Computed values

HfPtS2Te2, two-dimensional crystal / GGA-PBE (remark: doubtful) / electron affinity 4.5 eV
zinc-blende CdSe (F-43m), (110) surface, 8.6 Å film / GGA-PBEsol / electron affinity 4.3 eV [experimental value: CdSe (wurtzite, P63mc): electron affinity 4.95 eV (300 K)]
InGaNAs (R3m), (11-20) face, 7.2 Å film / r²SCAN / electron affinity 4.5 eV
α-cristobalite SiO2 (P4_32_12), (001) face, 8.8 Å film / PBE+D3(BJ) / electron affinity 4.5 eV [experimental value: SiO2 (amorphous): electron affinity 0.9 eV (298 K)]